Simulation summary

formula, space group, system, method, result
ditantalum silicide, "P-3m1, No. 164", -, mBEEF, density of states within about 0.2 eV of the Fermi level 0.408 states/eV per atom; mean Fermi velocity 5.341 10⁵ m/s
BeAg2GeS4, I-4, +2.25% shear strain between [110] and [001], PBEsol, lowest optical phonon at the zone centre (negative if imaginary) 35.50 cm⁻¹; mean electronic relative permittivity 7.855; long-wavelength refractive index (mean over directions) 2.803